DFT results

crystal, symmetry, system, theory, result
magnesium orthophosphate (Mg3(PO4)2), No. 14, -, HSEsol, calculated band gap 6.58 eV
Al18AsN17, No. 26, -, HSE06, calculated band gap 3.34 eV
La5Al3Ti3O18 (lanthanum aluminum titanium oxide), No. 2, -, HSE06, ΔE_f -3.42 eV atom⁻¹
MgZn2As2 (magnesium zinc arsenide), No. 164, -, r2SCAN, hydrogenic donor binding energy 3.5 meV; hydrogenic donor radius 70.6 angstrom; ε_static (point-charge screening) 28.7
beta-dirubidium oxalate, -, (111) surface plane, r2SCAN, surface energy per unit area 0.23 J m⁻²
SiOS, No. 5, -, r2SCAN+rVV10, E_ST (hole) 0.05 eV; single-particle level of the hole polaron measured from the VBM 0.78 eV
Ca3V12O29(BO3), No. 1, -, HSE06, D_calc 3.20 g/cc
BaSc2Te4 (barium scandium telluride), No. 10, (001) surface plane, r2SCAN, surface energy per unit area 0.41 J m⁻²